Simulation summary

## LaPdGeP (P4/nmm), (100)-oriented surface, t_film = 6.2 Å
PET-OMat-S (machine-learned potential) results
surface energy γ: 1.1 J m⁻²

## Cu4Sn (P4/nbm)
DFT (PBEsol) results
average DOS within approximately ±0.4 eV of the Fermi level: 0.309 states/eV per atom
Γ-point frequency of the computational cell's topmost phonon branch: 270.7 cm⁻¹

## CaScCuSe3 (P21/m), (001) surface, 16.9 Å film
HSE06 hybrid DFT results
electron affinity (EA): 4.1 eV

## L12 PtCu3, Re_Pt, 1 of 8 replaced
r2SCAN meta-GGA results
ΔE_sub: 2.8 eV